Calculations on W3MoTe2Se2S4 in P3m1 with r2SCAN+rVV10 yield an electrons per atom (filled shells, W 5d) of 5.0, a band centre from the Fermi level (filled shells, W 5d) of -3.54 eV, an electrons per atom (filled shells, Mo 4d) of 5.1, a band centre from the Fermi level (filled shells, Mo 4d) of -4.18 eV, an electrons per atom (filled shells, Te 5s) of 1.8 and a band centre from the Fermi level (filled shells, Te 5s) of -11.59 eV.
With r2SCAN+rVV10, we obtain for C13H11BrO2S in P-1 an electrons per atom (filled shells, S 3p) of 2.7, a band centre from the valence band top (filled shells, S 3p) of -4.90 eV, an electrons per atom (filled shells, Br 4p) of 5.0 and a band centre from the valence band top (filled shells, Br 4p) of -2.61 eV.
With DFT-r2SCAN, we obtain for Ti5Ta2Co2Zn in P4/mbm an electrons per atom (filled shells, Ti 3d) of 3.0, a band centre from the Fermi level (filled shells, Ti 3d) of -1.80 eV, an electrons per atom (filled shells, Ta 5d) of 4.0, a band centre from the Fermi level (filled shells, Ta 5d) of -1.68 eV, an electrons per atom (filled shells, Co 3d) of 7.9 and a band centre from the Fermi level (filled shells, Co 3d) of -2.50 eV.
Calculations on Cs3CuZn2F9 in C2/m with r2SCAN+U yield an electrons per atom (filled shells, Cs 5p) of 5.9, a band centre from the valence band top (filled shells, Cs 5p) of -4.98 eV, an electrons per atom (filled shells, Cu 3d) of 9.1, a band centre from the valence band top (filled shells, Cu 3d) of -2.88 eV, an electrons per atom (filled shells, Zn 3d) of 10 and a band centre from the valence band top (filled shells, Zn 3d) of -3.90 eV.